Computed values

| formula | space group | case | functional | remark | result | measured |
|---|---|---|---|---|---|---|
| C1 Se1 Sn1 Zn1 | I2₁2₁2₁ | - | r²SCAN+D3(BJ) | doubtful: the gap is so narrow that the bands may be inverted | hole mass (harmonic mean over directions) 0.113 m_e | - |
| Mg1 Se7 Zn6 | R3m | (0001)-plane biaxial strain: +1.6% | PBE+D3(BJ) | - | hole mass (harmonic mean over directions) 0.299 m_e | - |
| Ba3SrTi2O8 | Amm2 | - | PBE | - | hole mass (harmonic mean over directions) 1.558 m_e | - |
| Cd1 Mg2 O4 Zn1 | Pm | (001)-plane biaxial strain: -0.8% | PBE | doubtful | hole mass (harmonic mean over directions) 0.853 m_e | - |
| Mg6S5Se | P3m1 | - | LDA | - | hole mass (harmonic mean over directions) 0.652 m_e | - |
| Ga1 In1 O6 Zn3 | R3m | - | SCAN | - | hole mass (harmonic mean over directions) 0.808 m_e | - |
| wurtzite CdS | - | - | TPSS | - | hole mass (harmonic mean over directions) 0.393 m_e | hole mass = 0.8 m_e (wurtzite) |
| Ge9 Si5 | R3m | - | RPBE | - | hole mass (harmonic mean over directions) 0.129 m_e | - |
| YScAl4N6 | Cm | +0.75% biaxial strain in the (001) plane | PBE | - | hole mass (harmonic mean over directions) 0.501 m_e; energy relative to the unstrained cell 0.843 meV/atom; mean in-plane stress, positive in tension 1.876 GPa | - |
| h-BN | P6₃/mmc | (0001)-plane biaxial strain: -3% | GFN1-xTB (tight binding) | doubtful | hole mass (harmonic mean over directions) 1.181 m_e | - |
| Cd1 Pb1 S2 | Cm | - | PBE | - | hole mass (harmonic mean over directions) 0.944 m_e | - |
| Cd1 Ge2 O7 Sn1 | C2 | (001)-plane biaxial strain: -0.8% | LDA | - | hole mass (harmonic mean over directions) 2.507 m_e; energy relative to the unstrained cell 0.751 meV/atom; mean in-plane stress, positive in tension -1.204 GPa | - |
| Al3 O8 Sc1 Zn2 | R3̄m | - | PBEsol | - | hole mass (harmonic mean over directions) 1.317 m_e | - |
| GeSi2O6 | C222 | at 4 GPa | BLYP | doubtful | hole mass (harmonic mean over directions) 2.485 m_e | - |
| Ba2 O6 Sn1 Ti1 | Fm3̄m | - | PBE | doubtful | hole mass (harmonic mean over directions) 1.110 m_e | - |
| YScAlN3 | Cm | - | r2SCAN | - | hole mass (harmonic mean over directions) 0.439 m_e | - |